DFT results

Within LAK on r²SCAN geometries, a Zn atom (neighbours O at 1.86, 1.94 and 2.02 Å; nearest metal Zn at 2.84 Å; 2.21 Å from the defect) at an O vacancy with one H 3.5 Å away (charge 0; as H on metal; the missing O was bonded to 1 In, 1 Ga and 2 Zn; the metals nearest to the vacant site are Zn at 1.6 Å, Ga at 2.1 Å, Zn at 2.2 Å, Zn at 2.2 Å and Zn at 3.6 Å) in non-crystalline InGaZnO₄ (remark: a learned potential made the glass; this form is never the stable one in HSE06) is found to have a spin-up minus spin-down s-electron count in the atomic PAW sphere of 0.012 electrons, a p-orbital spin population in the atom's PAW sphere of 0.027 electrons and a spin-up minus spin-down d occupation in the atom's PAW sphere of 0.010 electrons.